Computed values

rev-vdW-DF2 run on Cd1 Mg2 Pd3 Zn2 (Immm) (remark: doubtful: it includes the strain energy of another functional's geometry) finished: enthalpy of formation = -0.51 eV/atom
PET-OMAD-S (machine-learned potential) run on La1 Pt2 Sn1 (R-3m) finished: enthalpy of formation = -0.90 eV/atom
MS-PBEl run on A15 Nb3Au finished: enthalpy of formation = -0.19 eV/atom
PET-OMat-S (machine-learned potential) run on CaYAg2Ge2 (P-3m1) finished: enthalpy of formation = -0.53 eV/atom
PET-OMat-S (machine-learned potential) run on As2 Ba1 Be1 Sr1 (Cmc2_1) finished: enthalpy of formation = -0.87 eV/atom
PBEsol run on H1 Na1 Se1 (R3m) finished: enthalpy of formation = -0.58 eV/atom; vs experiment: H1 Na1 Se1 (phase not stated): formation enthalpy = -27.8 kcal/mol (298 K)
SevenNet-l3i5 (machine-learned potential) run on Ag3 Ni3 Sn2 (P-6m2) finished: enthalpy of formation = 0.04 eV/atom
MACE-MPA-0 (machine-learned potential) run on Pd2 Rb4 S3 Se1 (Cm) finished: enthalpy of formation = -0.88 eV/atom